Cu at the coincidence boundary between Ru (0001) and TiN (001), 1.01 nm² of interface per solute atom, surface cell ratio 16:11, relative rotation 4.3°, residual TiN strain 3.1% / -0.2%
functional: RPBE
remark: the same calculation in r2SCAN missed its lab check; an idealized interface, with no sites tried inside the TiN
Rice-Wang change in work of separation per solute atom, solute on the Ru fracture surface (negative if embrittling): 0.29 eV

interstitial B at the Si-terminated CoSi2(111)–N-terminated WC-type TaN(0001) coincidence boundary, 0.86 nm² of interface per solute atom, surface cell ratio 7:12, relative rotation 10.9°, residual TaN strain -2.2% / -2.2%
functional: r2SCAN
remark: this method missed its lab check; an idealized interface, with no sites tried inside the TaN; a lower structure may exist; the clean interface may be only metastable; the conductor would break within itself first; the fracture surfaces are metastable
ΔW_sep per solute atom (Rice-Wang), solute on the TaN fracture surface, negative for embrittlement: -1.47 eV
change in work of separation per unit area, solute on the TaN fracture surface: -0.28 J/m²

O at the Al Σ11 (113) symmetric tilt GB with [1-10] tilt axis (fcc), 0.93 nm² per solute atom
functional: PBEsol
remark: only its sign in r2SCAN was checked against measurements
Rice-Wang change in work of separation per solute atom, solute at its most stable site on either fracture surface (negative if embrittling): -0.39 eV

Ta substituting for Ni at the Σ3 (112)[1-10] symmetric tilt grain boundary in CsCl-type NiAl, one solute atom per 0.80 nm²
functional: r2SCAN
remark: not checked against measurements
Rice-Wang change in work of separation per solute atom, solute at its most stable site on either fracture surface (negative if embrittling): -0.27 eV
change in work of separation per unit area (solute at its most stable site on either fracture surface): -0.05 J/m²
free-surface segregation energy ΔE_seg^FS in NiAl, relative to the solute on a substitutional bulk site, for the most stable site on either fracture surface (negative = segregation favored): -1.22 eV

Ta at the Σ5 (310)[001] symmetric tilt grain boundary in bcc Mo, one solute atom per 0.78 nm²
functional: PBEsol
remark: only its sign in r2SCAN was checked against measurements
Rice-Wang change in work of separation per solute atom, solute at its most stable site on either fracture surface (negative if embrittling): 0.00 eV

Σ3 (111)[1-10] symmetric tilt CSL boundary in CsCl-type RuAl with Al substituted by Si, 0.62 nm² per solute atom
functional: RPBE
remark: not checked against measurements; the fracture surfaces are metastable
Rice-Wang change in work of separation per solute atom, solute at its most stable site on either fracture surface (negative if embrittling): -0.48 eV

Si on the Ni site at the coincidence interface between NiAl(110) and Ta-terminated TaN(0001) in the WC structure, 1.51 nm² of interface per solute atom, surface cell ratio 13:20, relative rotation 16.1°, residual TaN strain 1.5% / -0.6%
functional: r2SCAN
remark: this method missed its lab check; an idealized interface, with no sites tried inside the TaN; the host has moments that may be an artifact; the conductor would break within itself first
ΔW_sep per solute atom (Rice-Wang), solute on the TaN fracture surface, negative for embrittlement: -0.36 eV
change in work of separation per unit area, solute on the TaN fracture surface: -0.04 J/m²

C-doped Rh(111)/bilayer graphene coincidence interface, one solute in every 0.81 nm², 13:16 surface cells coincident, 13.9° twist, graphene lattice strained by -1.6% and -1.6%
functional: rev-vdW-DF2
remark: the same calculation in r2SCAN missed its lab check; an idealized interface, with no sites tried inside the graphene
Rice-Wang change in work of separation per solute atom, solute on the Rh fracture surface (negative if embrittling): -0.22 eV